We ran r2SCAN+U on warwickite-type CoFeO(BO3) and found that its computed Eg is 1.44 eV.
We ran r2SCAN+rVV10 on La6GeSb2Se3 (space group C2/m) and found that its barycentre of the filled part of the Ge 4p band referenced to the Fermi energy is -1.32 eV, its per-atom electron population of the occupied Sb(5s) states is 1.5, its barycentre of the filled part of the Sb 5s band referenced to the Fermi energy is -9.14 eV, its per-atom electron population of the occupied Sb(5p) states is 3.7, its barycentre of the filled part of the Sb 5p band referenced to the Fermi energy is -2.29 eV and its per-atom electron population of the occupied Se(4p) states is 4.5.